Calculated properties

niobium monocarbide (Fm3̄m, cubic), Os diffusing by the vacancy mechanism, on the Nb sublattice, in a pair with one Nb vacancy | optB86b-vdW on r2SCAN geometries (remark: not checked against measurements; activation energies built on it missed their lab check) | barrier to long-range 3D migration: 4.43 eV | highest saddle-point energy for solute jumps, relative to the most stable solute–vacancy pair: 3.03 eV
a-In-Ga-O (cation ratio In:Ga = 1:1), O atom (neighbours In at 2.06 Å (which has 5 O), In at 2.06 Å (5 O), In at 2.11 Å (6 O); 2.77 Å from the defect) at an O vacancy (charge 0; the missing O was bonded to 3 In and 1 Ga; nearest metals Ga at 1.5 Å, In at 2.0 Å, In at 2.4 Å, In at 2.5 Å and Ga at 3.5 Å) | HSE06 ΔSCF on r2SCAN geometries (remark: not checked against measurements; a learned potential made the glass) | O 1s core-level binding energy shift relative to the O average in the defect-free film: -0.31 eV
gas-phase dissociation SnMe3(NiPr2) → SnMe3 + NiPr2 | ωB97M-V//ωB97X-D3(BJ) (remark: not checked against measurements) | bond dissociation energy at 0 K: 2.69 eV
m-hafnia, Si_Hf–Al_Hf pair, charge 0, spin 1/2, about C1 symmetry, nucleus: Si with 4 O at 1.64 to 1.66 Å, part of the defect, 2.87 Å from the atom with the most spin | r2SCAN on HSE06 geometries (remark: a lower, rearranged state exists; the isotropic part lacks core polarization) | ²⁹Si a_iso: 18.9 MHz | ²⁹Si anisotropic HFCC A_aniso (A∥ = A_iso + 2A_aniso): -0.56 MHz
aluminum nitride, Zr_Al–S_N pair, charge -1, spin 1/2, about C1 symmetry, nucleus: Al with 3 N at 1.85 to 1.87 Å and 1 S at 2.18 Å, 3.77 Å from the atom with the most spin | HSE06 (remark: the ground state is unsure; the isotropic part lacks core polarization) | isotropic hyperfine parameter a for ²⁷Al: 20.7 MHz | ²⁷Al anisotropic hyperfine constant b (A∥ = a + 2b): 1.97 MHz
amorphous SiOCN with 11% H (modelled as Si40O40N18C10H14), reaction Si-C + HBr → Si-Br + H-C of one molecule with one Si-C bond, at one 1.98 Å bond picked for a low transition state and for a low product, with the attacked Si bonded to 2 O, 1 N and 1 C, and the leaving C to 2 H and 2 Si at angles of 97°, 109° and 140° to the bond, at the transition state | r2SCAN+rVV10 (remark: the glass is a bond-switching model) | net atomic charge on the attacked Si (Bader): 3.07 e | AIM charge on the departing carbon atom: -1.25 e | Bader charge of the bromine from the molecule: -0.60 e | partial charge (Bader) on the transferred H: 0.30 e
rutile germania (P4₂/mnm, tetragonal), F_O–As_Ge pair, charge +1, spin 1/2, about Cs symmetry, nucleus: As with 5 O at 1.78 to 1.94 Å, part of the defect and with the most spin | DD-PBE0 on HSE06 geometries (remark: this charge is never the stable one; the isotropic part lacks core polarization) | isotropic part of the ⁷⁵As hyperfine interaction: 6987 MHz | ⁷⁵As anisotropic hyperfine constant b (A∥ = a + 2b): 60.3 MHz
Pt(111), with a quarter layer of O in fcc hollows (2×2), etch step HCl(g) → Cl (on 1 Pt) + H (on 1 O) (HCl splitting its H-Cl bond, starting over Pt and O), 1.07 nm² cell | r2SCAN+rVV10 (remark: not checked against measurements; its electronic state is in doubt) | reaction barrier with respect to the adsorbed reactant: 0.08 eV | energy of the transition state relative to the isolated reactants: -0.38 eV | reverse reaction barrier: 0.64 eV | largest cumulative energy rise between any state and a later one on the reaction pathway: 0.08 eV
ditungsten nitride (I4₁/amd, tetragonal), migration of the Ir interstitial | r2SCAN | Q_Bader(Ir), lowest-energy state: -1.27 e | magnetic moment of the iridium atom in the minimum-energy configuration: 0 μ_B | relaxation volume Ω_rel of the lowest-energy state: 26.8 Å3 | closest Ir-W contact in the lowest-energy structure: 2.29 angstrom | closest Ir-N contact in the lowest-energy structure: 2.91 angstrom
gas-phase ligand exchange CpNi(allyl) + SiCl(CH₃)₃ → CpNiCl + Si(CH₂CHCH₂)(CH₃)₃ | PW6B95-D3(BJ)//ωB97X-D3(BJ) (remark: not checked against measurements) | ΔH‡ (298 K, triplet path, vs. separated reactants): 133.1 kJ mol⁻¹
gaseous GaCl3(PMe3), name: trichloro(trimethylphosphine)gallium | G0W0@ωB97X-D3(BJ)//ωB97X-D3(BJ) (remark: not checked against measurements) | negative of the energy of occupied level 2 relative to vacuum, counted from the highest, degenerate levels grouped: 10.8 eV | negative of the energy of occupied level 3 relative to vacuum, counted from the highest, degenerate levels grouped: 11.0 eV | negative of the energy of occupied level 4 relative to vacuum, counted from the highest, degenerate levels grouped: 11.2 eV | negative of the energy of occupied level 5 relative to vacuum, counted from the highest, degenerate levels grouped: 12.2 eV | negative of the energy of occupied level 6 relative to vacuum, counted from the highest, degenerate levels grouped: 12.4 eV | negative of the energy of occupied level 7 relative to vacuum, counted from the highest, degenerate levels grouped: 13.4 eV
H_i defect in amorphous In-Y oxide, cation ratio In:Y = 5:1, Fermi level at the conduction band edge, relative to ½H₂ | HSE06 (remark: a learned potential made the glass; not checked against measurements; some of its traps are shallow in r2SCAN, and may ionise in a larger cell) | formation energy spread (1σ) over sites at charge -1: 0.32 eV